Simulation summary

## bare NiAl(110) surface, surface Al atom (bonded to 6 Ni and 3 Al, and to F of the adsorbate; 0.1 Å above the adsorbate-free surface's top heavy atom) beside reacted ClF3 (split into Cl (on Al and Ni) and 3 × F (on Al)), at a coverage of 1.08/nm²
PBEsol ΔSCF on r2SCAN+rVV10 geometries results
remark: its lab check passed, but had no case like this; other products may be lower
core-level Al 2p3/2 binding-energy shift (relative to the substrate's own line): 0.46 eV

## dehydrated amorphous SiO2 with strained, exposed Si sites and 1.4 free OH/nm², Al atom (bonded to O and 2 C, and to O of the surface) of intact adsorbed AlMe2(OiPr), at a coverage of 0.69/nm²
HSE06 ΔSCF on r2SCAN+rVV10 geometries results
remark: not checked against measurements; one small patch, and a learned potential made the glass; the surface is metastable, as it has a lower form; at best metastable, as a reacted form is lower
core-level Al 2p3/2 binding-energy shift (relative to Al bonded to O and 2 C in gaseous AlMe2(OiPr)): 0.36 eV

## bare AlN(10-10) surface, surface Al atom (bonded to 3 N, and to Cl of the adsorbate; 0.1 Å above the adsorbate-free surface's top heavy atom) beside reacted SiMe3Cl (split into C3H9Si (on Al and N) and Cl (on Al)), at a coverage of 1.08/nm²
HSE06 ΔSCF on r2SCAN+rVV10 geometries results
remark: its lab check passed, but had no case like this; other products may be lower
core-level Al 2p3/2 binding-energy shift (relative to the substrate's own line): 1.09 eV

## hydroxylated α-Al2O3(0001) (15.3 bridging OH/nm²), Al atom (in C3H7AlO; bonded to O, and to 3 O of the surface) of the adsorbed product of the step O-H* + O-AlMe(OiPr)* → (O)2Al(OiPr)* + CH4 (earlier: AlMe2(OiPr) monomer binds at O-H and loses Me as CH4), at a coverage of 0.73/nm²
PBEsol ΔSCF on r2SCAN+rVV10 geometries results
remark: not checked against measurements; the product may have lower forms
core-level Al 2p3/2 binding-energy shift (relative to Al bonded to O and 2 C in gaseous AlMe2(OiPr)): -1.89 eV

## clean (100) surface of silicon with p(2×2) ordering of buckled dimers, Al atom (bonded to O and 2 C, and to Si of the surface) of intact adsorbed AlMe2(OiPr), at a coverage of 0.85/nm²
PBEsol ΔSCF on r2SCAN+rVV10 geometries results
remark: not checked against measurements; at best metastable, as a reacted form is lower
core-level Al 2p3/2 binding-energy shift (relative to Al bonded to O and 2 C in gaseous AlMe2(OiPr)): -1.64 eV

## clean Mo(110), Al atom (bonded to 3 Cl, and to 2 Mo of the surface) of intact adsorbed AlCl3, at a coverage of 0.89/nm²
PBEsol ΔSCF on r2SCAN+rVV10 geometries results
remark: not checked against measurements; at best metastable, as a reacted form is lower
core-level Al 2p3/2 binding-energy shift (relative to Al bonded to 3 Cl in gaseous AlCl3, after adding the adsorbate-free surface's work function): -4.06 eV

## bare a-InGaZnO4 surface, Al atom (in C2H6Al; bonded to 2 C, and to 2 O of the surface) of reacted AlMe3 (split into C2H6Al (on O and Zn) and CH3 (on In)), at a coverage of 0.86/nm²
PBEsol ΔSCF on r2SCAN+rVV10 geometries results
remark: not checked against measurements; one small patch, and a learned potential made the glass; other products may be lower
core-level Al 2p3/2 binding-energy shift (relative to Al bonded to 3 C in gaseous AlMe3): -0.14 eV

## Ir(111) slab with a p(2×2) array of O adatoms in threefold fcc positions (¼ monolayer), Al atom (in C4H10AlO; bonded to O and C, and to O and Ir of the surface) of reacted AlMe2(OiPr) (split into C4H10AlO (on Ir and O) and CH3 (on O)), at a coverage of 0.98/nm²
r2SCAN ΔSCF on r2SCAN+rVV10 geometries results
remark: not checked against measurements; other products may be lower
core-level Al 2p3/2 binding-energy shift (relative to Al bonded to O and 2 C in gaseous AlMe2(OiPr), after adding the adsorbate-free surface's work function): -1.27 eV
initial-state part of the Al 2p3/2 shift (relative to Al bonded to O and 2 C in gaseous AlMe2(OiPr), after adding the adsorbate-free surface's work function): 1.35 eV
final-state (screening) part of the Al 2p3/2 shift (relative to Al bonded to O and 2 C in gaseous AlMe2(OiPr), after adding the adsorbate-free surface's work function): -2.62 eV

## bare TiN(100) surface, Al atom (bonded to 3 C, and to N of the surface) of intact adsorbed AlEt3, at a coverage of 0.86/nm²
PBEsol ΔSCF on r2SCAN+rVV10 geometries results
remark: not checked against measurements; the hole is probably overscreened in this small cell
core-level Al 2p3/2 binding-energy shift (relative to Al bonded to 3 C in gaseous AlEt3, after adding the adsorbate-free surface's work function): -2.76 eV